Computed values

DFT (r2SCAN) run on WAl3B8 in Fmmm finished: magnetization M = 0.00 μB per atom
DFT (r2SCAN) run on hexagonal Ga3Nb3Si2O13 in P-62m finished: magnetization M = 0.00 μB per atom
r²SCAN+rVV10 run on rhombohedral Li4AgCl5 (lithium silver chloride) in R-3m finished: magnetization M = 0.00 μB per atom
r²SCAN+rVV10 run on rhombohedral KH4ClF4 in R3 finished: magnetization M = 0.00 μB per atom
r²SCAN+rVV10 run on Cs2PdCl6 in P-3m1 finished: magnetization M = 0.00 μB per atom
r²SCAN+rVV10 run on orthorhombic CsPbAs (cesium lead arsenide) in Imm2 finished: magnetization M = 0.00 μB per atom
DFT (r2SCAN) run on cubic TlAlO2 (thallium aluminum oxide) in Fd-3m finished: magnetization M = 0.00 μB per atom
DFT (r2SCAN) run on trigonal ZrSn2S6 (zirconium tin sulfide) in P-3m1 finished: magnetization M = 0.00 μB per atom
DFT (r2SCAN) run on tetragonal ThSi4O10 in P4/ncc finished: magnetization M = 0.00 μB per atom
DFT (r2SCAN) run on NiBe2Zn in Fm-3m finished: magnetization M = 0.00 μB per atom
DFT (r2SCAN) run on hexagonal Rb2LiAlF6 (rubidium lithium aluminum fluoride) in P6_3mc finished: magnetization M = 0.00 μB per atom
r²SCAN+rVV10 run on trigonal SrCa2Bi2 intermetallic in P-3m1 finished: magnetization M = 0.00 μB per atom